W₂ReMoO₈, 2D sheet
functional: PBE
remark: doubtful: it includes the strain energy of another functional's geometry
mixing energy relative to isostructural WMoO₄ and WReO₄ sheets: -0.761 meV per atom